{"compound": "Na2LiN3O6", "space_group": "Imm2", "method": "PBE", "mean bond length at the Li site for 7-fold coordination [Å]": 2.400}
{"compound": "LiGeTaO5", "space_group": "C2/c, monoclinic", "method": "PBEsol", "mean bond length at the Li site for 7-fold coordination [Å]": 2.366}